Compound	System	Method	Remark	Shift in the average binding-energy separation (O 1s minus In 3d) with respect to crystalline In2O3 [eV]	Δ[EB(O 1s) − EB(Ga 2p)] (mean binding energies, relative to crystalline β-Ga2O3) [eV]	Shift in the average binding-energy separation (O 1s minus Zn 2p) with respect to crystalline ZnO [eV]
low-density amorphous InGaZnO4 (5.24 g/cm³)	melt-quench model no. 8, without defects	r2SCAN ΔSCF	such values missed their lab check; a learned potential made the glass	0.03	-0.27	-0.36